Computed values

Q: What does r2SCAN meta-GGA give for As on Si's site next to interstitial H in 4H-SiC (P63mc) (on the hexagonal site of Si, net spin 0 μB at charge +2 and 1 μB at charge +1, in a metastable form at charge +1) (remark: one charge is never the lowest (negative U); the pair isn't bound at some charges; this method missed its lab check)?
A: The transition level ε(2+/+) measured from the VBM is 1.57 eV and the transition level ε(2+/+) measured down from the CBM is 1.04 eV.

Q: What does HSE06 ΔSCF on r2SCAN+rVV10 geometries give for a Ta atom (in Cl4Ta; bonded to 4 Cl, and to N of the surface) of the adsorbed product of the step N-H* + TaCl5 → N-TaCl4* + HCl on β-Si3N4(0001) with 6.0 NH2 and 6.0 NH per nm² (coverage 0.67 per nm²) (remark: its lab check passed, but had no case like this; its calibration, in a metal, may not carry over; the product may have lower forms; less sure for a transition metal in a compound)?
A: The BE(Ta 4f7/2) relative to E<sub>vac</sub> of the surface prior to adsorption (single-line experimental calibration) is 29.30 eV.

Q: What does r2SCAN ΔSCF on r2SCAN+rVV10 geometries give for a Cl atom (in Cl3HW; bonded to W; Cl-W 2.27 Å) of the adsorbed product of the step O-WCl4* + AlHMe2 → O-WHCl3* + AlMe2Cl (earlier: WCl5 binds at O-H and loses Cl as HCl) on α-cristobalite SiO2(101) with 4.9 single silanols per nm² (coverage 0.61 per nm²) (remark: its lab check passed, but had no case like this; the product may have lower forms; less sure, as electrons probably drifted into a level that the hole pulls down)?
A: The BE(Cl 2p3/2) relative to E<sub>vac</sub> of the surface prior to adsorption (single-line experimental calibration) is 204.72 eV.

Q: What does r2SCAN+rVV10 give for SiH2(NEt2)2 adsorbed on Ge(100)-(2×1), with one OH and one H on each dimer, and every OH on the same side of the row (molecularly adsorbed at 0.39 per nm²) (remark: at best metastable, as a reacted form is lower in r2SCAN+rVV10)?
A: The O-H(surf)···N hydrogen bond length (shortest, H···N) is 1.80 angstrom, the largest Δd(Si-N) on adsorption is 0.031 angstrom, the largest Δd(C-N) on adsorption is 0.012 angstrom and the largest Δd(Si-H) on adsorption is -0.010 angstrom.

Q: What does r2SCAN molecular dynamics give for a knocked-on antimony atom in Sb<sub>2</sub>Te<sub>3</sub> (tetradymite structure, 6-fold coordinated by Te, 140-atom supercell at 0 K, r2SCAN+rVV10 lattice constants, recoil ~3° from [0001] and 53° from a bond direction, impact parameter 2.2 Å with the Te atom 4.8 Å ahead) (remark: not checked against measurements)?
A: The stored energy of the relaxed damage for a recoil energy of 4.38 eV is 1.10 eV, the stored energy of the relaxed damage for a recoil energy of 4.8 eV is 1.10 eV, the stored energy of the relaxed damage for a recoil energy of 5.76 eV is 1.10 eV and the stored energy of the relaxed damage for a recoil energy of 6.91 eV is 1.10 eV.

Q: What does PBE0-D3(BJ)/SMD//B3LYP-D4 give for Si-O bond cleavage in SiF<sub>3</sub>-OSi(OH)<sub>3</sub> by H2O(aq) aided by AcOH, with SiF<sub>3</sub>-OSi(OH)<sub>3</sub> as a model cluster for SiO<sub>2</sub> (3 additional explicit H₂O, etchant at 1 mol L⁻¹, alternative pathway (associative) rather than the lowest found) (remark: this method missed its lab check)?
A: The Δ‡G at 25 °C (greatest increase from the reactants or any preceding local minimum) is 32.7 kJ/mol.

Task: estimate the r2SCAN meta-GGA result for an H atom (of a hydroxyl; nearest O at 0.986 and 1.75 Å; its O has In at 2.19 Å (which has 6 O), In at 2.23 Å (5 O), In at 2.23 Å (5 O)) at interstitial H (charge +1; as a hydroxyl; nearest metals Zn at 2.3 Å, In at 2.6 Å, In at 2.7 Å, In at 2.7 Å and In at 2.8 Å) in amorphous indium-zinc oxide (2:1 In:Zn) (remark: such values missed their lab check, which had only other elements; a learned potential made the glass; the structure isn't a minimum in HSE06).
Answer: ²H quadrupole coupling constant C_Q 0.224 MHz and quadrupolar asymmetry parameter η<sub>Q</sub> 0.05

Q: What does ωB97M-V/SMD//B3LYP-D4 give for the second transition state in the aqueous cleavage of the Si-Ge bond of Si(OH)2-Ge on an edge of a ten-atom cage cut from silicon and capped with H, as on a (100) face, with Si elsewhere (a cluster model of SiGe) by HF2⁻ (3 further explicit waters, etchant at 1 mol/L, associative path; at this point: Si-Ge breaks)?
A: The Si–Ge(leaving group) Wiberg bond index is 0.28, the q<sub>IAO</sub>(central Si) is 1.49 e and the leaving Ge atom charge (IAO) is -0.43 e.

Q: What does RPBE give for an O vacancy near the interface of HfO2/SiO2 on Si0.75Ge0.25(001) strained to Si (1.2 Å into the amorphous SiO2 from interface 1, the upper (001) face of Si0.75Ge0.25 against SiO2, total charge 0, reaction: Si-Si + HF → Si-F + H-Si) (remark: one path at one site in one model; may include a change elsewhere in the stack; not checked against measurements)?
A: The forward energy barrier is 1.19 eV, the reverse energy barrier is 2.55 eV and the reaction energy (negative = exothermic) is -1.36 eV.

Task: estimate the HSE06 hybrid DFT result for an O vacancy near the interface of the (001) face of monoclinic HfO<sub>2</sub> on amorphous SiO<sub>2</sub> (0.8 Å into the monoclinic HfO2 from interface 2, total charge 0, reaction: among the atoms of the O vacancy + H2, a step that forms Hf-H) (remark: one path at one site in one model; not checked against measurements).
Answer: E<sub>FS</sub> relative to neutral site + H<sub>2</sub>(g) -2.03 eV

Q: What does harmonic transition-state theory on rev-vdW-DF2 give for the elementary step CHCHCCHCHCHC* → CHCCHCHCHC* + CH* over (Ni,Si)-terminated NiSi(010) indexed with b < a < c (remark: this method missed its lab check on barriers; the surface itself rearranges; the barrier may be too low, as DFT didn't follow the whole path)?
A: The log10 of the forward rate constant in s⁻¹ at 200 °C is -0.2, the log10 of the forward rate constant in s⁻¹ at 300 °C is 2.2, the log10 of the forward rate constant in s⁻¹ at 400 °C is 3.8 and the log10(k<sub>rev</sub>/s⁻¹) at 300 °C, per site at unit coverages is 4.7.

Q: What does r2SCAN+rVV10 give for a Pca2_1 HfO<sub>2</sub> (111) slab in vacuum (6 cation layers) (P along c, +P face capped with 1 OH⁻ and −P face with 1 H⁺, 2 Al substituting Hf plus 1 O vacancy per 45 Å² cell, dopants at the film center) (remark: not checked against measurements; the doped film is only metastable; sensitive to the arrangement of H; its sign can depend on which middle layer the dopants took)?
A: The change in vacuum-level offset upon doping (positive-polarization face minus negative-polarization face) is 0.15 eV.

Task: estimate the HSE06 hybrid DFT result for Au incorporated on the Hf sublattice in ordered Hf<sub>0.5</sub>Zr<sub>0.5</sub>O<sub>2</sub> (#7) (polar orthorhombic phase, Hf and Zr in alternate (001) planes, charge 0, spin 1/2, about C1 symmetry, nucleus: Hf with 7 O at 2.05 to 2.25 Å, 4.56 Å from the atom with the most spin) (remark: hardly checked against measurements for such a metal; the isotropic part lacks core polarization).
Answer: isotropic component of the ¹⁷⁷Hf hyperfine tensor -2.15 MHz and ¹⁷⁷Hf dipolar HFC A<sub>dip</sub> (A∥ = A<sub>iso</sub> + 2A_dip) 0.40 MHz

Q: What does optB88-vdW//rev-vdW-DF2 give for Ru(acac)2(a) + O(a) = Ru(acac)(a) + CH<sub>3</sub>C(O)<sub>2</sub>CHC(CH<sub>3</sub>)O(a) on Ru(10-11) (acac: acetylacetonate) (remark: this method puts whole depositions too far uphill; close to its periodic image, so may depend on the cell's size)?
A: The reaction energy at infinite separation of the adsorbed species is 0.26 eV.

Q: What does HSE06 hybrid DFT give for B incorporated on the Si sublattice neighboring Al incorporated on the Si sublattice in Si<sub>2</sub>N<sub>2</sub>O (#36) (charge +1, spin 3/2, about C1 symmetry, nucleus: Si with 1 O at 1.61 Å and 3 N at 1.69 to 1.78 Å, 1.78 Å from the atom with the most spin) (remark: the isotropic part lacks core polarization)?
A: The Si-29 contact hyperfine constant is 9.82 MHz and the ²⁹Si anisotropic HFCC A<sub>aniso</sub> (A∥ = A<sub>iso</sub> + 2A_aniso) is -0.12 MHz.

Task: estimate the r2SCAN meta-GGA result for Br diffusion along the coincidence interface of Rh(111) with Al-terminated α-Al2O3(0001) (matched at 3:1 surface cells, rotated by 30°, Al2O3 strained by -2.2% and -2.2%) (remark: this method missed its lab check; an idealized interface; the cell's two interfaces act on each other across the thin layer).
Answer: energy of substitutional Br relative to the lowest-energy Br configuration there 0.50 eV and substitutional bromine–rhodium vacancy pair energy relative to the most stable bromine state there 0.00 eV

Task: estimate the r2SCAN meta-GGA result for an additional C atom in a-Ta<sub>50</sub>N<sub>32</sub>O<sub>18</sub> (one cell, ground-state site, nearest neighbors Ta at 2.18, 2.19, 2.21, 2.27, 2.27 and 2.35 Å) (remark: a most stable site has a host atom moved to another place, and a lower one may have been missed; a learned potential made the glass).
Answer: QTAIM charge on C -1.85 e, approximate partial atomic volume of carbon -0.2 Å^3 and maximum host-atom displacement (N atom) 3.05 angstrom

Q: What does rev-vdW-DF2 give for the Ir(111) surface step N<sub>2</sub>O(a) → N<sub>2</sub>(a) + O(a) (1.9 MeCp/nm² preadsorbed) (1.61 nm² surface supercell) (remark: this method missed its lab check on clean surfaces' barriers; the clean surface's cell may differ in width)?
A: The TS energy shift, covered minus clean surface, gas-referenced is -0.30 eV.

Task: estimate the LAK ΔSCF on r2SCAN geometries result for a Ga atom (neighbours O at 1.87, 1.92, 1.96 and 2.02 Å; H at 1.73 Å; nearest metal In at 3.03 Å; 1.73 Å from the defect) at interstitial H (charge -1; as H on metal; nearest metals Ga at 1.7 Å, In at 1.9 Å, In at 2.3 Å, Zn at 3.2 Å and Ga at 3.5 Å) in amorphous 3:1:2 indium-gallium-zinc oxide (remark: not checked against measurements; a learned potential made the glass; usually not the lowest form at this charge; without the cell's charged background, about 0.2 eV higher per unit of positive charge).
Answer: Ga 2p BE shift vs. mean Ga BE of the defect-free film 0.11 eV

Q: What does PBE0-D3(BJ)//ωB97X-D3(BJ) give for the gas-phase ion-pair formation e⁻ + Co(acac)(C2H4) → Co(acac)⁻ + C2H4⁺ + e⁻ (acac: acetylacetonato) (remark: not checked against measurements)?
A: The thermodynamic energy threshold E<sub>thr</sub> at 0 K is 11.53 eV.

Task: estimate the r2SCAN meta-GGA result for Cu3Sn (Pmmn) (D0a structure, axes b < c < a, in tension along [001], other stresses relaxed).
Answer: dilatation at 15% applied strain in tension 5.4 %, dilatation at 16.2% applied strain in tension 5.9 % and dilatation at 17.5% applied strain in tension 6.3 %

Task: estimate the LAK on r2SCAN geometries result for an O atom (bonded to 1 In, 1 Ga and 2 Zn; 3.32 Å from the defect) at interstitial H (charge +1; as a hydroxyl; nearest metals In at 2.6 Å, Zn at 2.7 Å, In at 2.8 Å, Zn at 2.9 Å and In at 3.0 Å) in amorphous 1:2:1 indium-gallium-zinc oxide (remark: such values missed their lab check; a learned potential made the glass; the sign means little, as η is near 1).
Answer: ¹⁷O QCC (C_Q) -3.21 MHz

Q: What does ωB97M-V/C-PCM//B3LYP-D4 give for the cleavage of the Ge-H bond of GeH(SiH<sub>3</sub>)<sub>2</sub>-H (a cluster model of SiGe) by OH⁻ with N(CH<sub>3</sub>)<sub>4</sub>⁺ in aqueous solution (3 extra explicit H2O, preassociated etchant at 1 mol/L, alternative to the lowest path found, direct route, no adduct) (remark: this method missed its lab check; ωB97M-V's barriers for Ge and SiGe are far above those from measured etch rates)?
A: The Δ‡G at 25 °C (greatest increase from the reactants or any preceding local minimum) is 131.3 kJ/mol.

Q: What does r2SCAN ΔSCF on r2SCAN+rVV10 geometries give for a surface Ti atom (bonded to 5 O, and to Cl of the adsorbate; 0.7 Å below the adsorbate-free surface's top heavy atom) beside reacted SiH2Cl2 (split into ClH2Si (on O and Ti) and Cl (on Ti)) on clean anatase TiO<sub>2</sub>(101) (areal coverage of 0.86 per square nanometer) (remark: its lab check passed, but had no case like this; other products may be lower; less sure for a transition metal in a compound)?
A: The initial-state part of BE(Ti 2p3/2) − BE(substrate Ti 2p3/2) is 0.15 eV.

Task: estimate the HSE06 hybrid DFT result for a Ga vacancy neighboring S incorporated on the P sublattice in GaP (charge 0, spin 1, about C3v symmetry, nucleus: Ga with 4 P at 2.36 Å, 4.59 Å from the atom with the most spin, mean of 6 alike) (remark: the isotropic part lacks core polarization).
Answer: ⁶⁹Ga principal hyperfine coupling constant (smallest in magnitude) -4.21 MHz, ⁶⁹Ga principal hyperfine coupling constant (second largest in magnitude) -4.38 MHz and ⁶⁹Ga A-tensor eigenvalue of largest magnitude -4.66 MHz

Task: estimate the r2SCAN meta-GGA result for an O atom (bonded to 2 In and 1 Ga; 2.47 Å from the defect) at an O vacancy (charge +2; the missing O was bonded to 2 In and 1 Ga; nearest metals Ga at 2.2 Å, In at 2.5 Å, Ga at 2.5 Å, In at 2.9 Å and In at 3.5 Å) in amorphous indium-gallium oxide (1:2 In:Ga) (remark: such values missed their lab check; a learned potential made the glass).
Answer: ¹⁷O QCC (C_Q) 5.68 MHz and quadrupolar asymmetry parameter η<sub>Q</sub> 0.27

Task: estimate the rev-vdW-DF2//r2SCAN+rVV10 result for GaN(0001) with F at three quarters of a monolayer relative to top Ga, after HF adsorption of 1.9 per nm² (surface unit cell of 1.05 nm²) (remark: a rebuilt layer, which a real surface needn't reach; the polar slab has an unscreened field).
Answer: ΔE<sub>vac</sub> vs. the unmodified surface (referenced to the potential deep in the slab) -0.74 eV

Task: estimate the rev-vdW-DF2 result for the band of the antisymmetric Mo-O stretch of O bonded to Mo (one mode per cell) at the reacting site before the step O-MoO2Cl* + H2O → O-MoO2(OH)* + HCl (earlier: MoO2Cl2 binds at O-H and loses Cl as HCl) on amorphous InGaZnO<sub>4</sub> slab bearing 6.9 OH per square nanometer of surface (1.2 nm² supercell) (remark: one small patch, and a learned potential made the glass).
Answer: average interatomic distance in the bonds that stretch 1.720 angstrom

Task: estimate the HSE06 hybrid DFT result for B on Al's site next to interstitial H in wurtzite AlN (P63mc) (charge 0, spin 1/2, about Cs symmetry, nucleus: Al with 4 N at 1.87 to 1.90 Å, 4.78 Å from the atom with the most spin, mean of 2 alike) (remark: this charge is never the stable one; the isotropic part lacks core polarization).
Answer: ²⁷Al isotropic hyperfine coupling constant 14.1 MHz and ²⁷Al anisotropic hyperfine constant b (A∥ = a + 2b) 0.81 MHz

Task: estimate the harmonic transition-state theory on RPBE//rev-vdW-DF2 result for the reaction AlI3* → AlI2* + I* on Al-terminated θ-CuAl2(001) precovered with 8.2 Cl per nm² (1.46 nm² cell) (remark: the surface itself rearranges; the layer rearranges into a higher form than its reference, and a lower one may exist; may be too fast, as any rise to the separated fragments isn't counted; the reactant is unbound in this method, so this means little).
Answer: log10 of the forward rate constant in s⁻¹ at 200 °C 2.1, log10 of the forward rate constant in s⁻¹ at 300 °C 3.9 and log10 of the forward rate constant in s⁻¹ at 400 °C 5.3

Q: What does HSE06 hybrid DFT give for an O vacancy neighboring P incorporated on the Si sublattice in zircon-type ZrSiO<sub>4</sub> (energetically preferred configuration in each charge state) (remark: the spin is unsure; the supercell may bias an open shell's anisotropy; not checked against measurements)?
A: The defect level E(0/-1) − E<sub>v</sub>, hydrostatic strain with ΔV/V₀ = -1.5% is 5.593 eV, the defect level E(0/-1) − E<sub>v</sub>, hydrostatic strain with ΔV/V₀ = +1.5% is 5.606 eV, the thermodynamic transition level ε(0/-1) relative to the valence band maximum under -2% biaxial strain in the (001) plane is 5.515 eV, the thermodynamic transition level ε(0/-1) relative to the valence band maximum under +2% biaxial strain in the (001) plane is 5.656 eV, the (0/-1) charge transition level above the VBM at -1% strain under uniaxial stress along [100], most favorable defect orientation is 5.579 eV and the (0/-1) charge transition level above the VBM at +1% strain under uniaxial stress along [100], most favorable defect orientation is 5.612 eV.

Q: What does r2SCAN on HSE06 geometries give for an O vacancy neighboring Nb incorporated on the Zr sublattice in monoclinic ZrO<sub>2</sub> (#14) (charge +2, spin 1/2, on the O site with 3 Zr at a mean 2.09 Å, about C1 symmetry, nucleus: Zr with 7 O at 2.05 to 2.28 Å, 3.4 Å from the atom with the most spin)?
A: The site spin magnetisation (Voronoi-cell integration) is 0.007 electrons.